Calculated properties

Calculations on triclinic C$_{27}$H$_{20}$OS$_{2}$ (P$\bar{1}$) with r2SCAN+D3(BJ) yield a mean electron effective mass of 4.72 m_e.

With GGA-PBEsol, we obtain for Ga4AlSb5 (Cm) (remark: doubtful: it relaxed to a cell whose proportions differ from the given one's by over 8%) an elastic Debye temperature of 259.5 K.

With MACE-MPA-0 (machine-learned potential), we obtain for VRu2Zn (Fm-3m) a shear modulus (Hill average) of 91.36 GPa, a Young's modulus (Hill average) of 242.1 GPa, an elastic constant C11 of 338.6 GPa, an elastic constant C12 of 177.0 GPa, an elastic constant C44 of 99.18 GPa and a Poisson's ratio (Hill average) of 0.325.

With GGA-PBEsol, we obtain for Fe3Ni5 (R-3m) (-1.6% biaxial strain in the (0001) plane) a lattice constant a of 2.428 Å, a lattice constant c of 48.96 Å, a density of 9.186 g/cm³, a mean distance to the nearest neighbour of 2.428 Å, a shortest distance from Ni to its first shell of neighbours of 2.428 Å and a longest distance from Ni to its first shell of neighbours of 2.488 Å.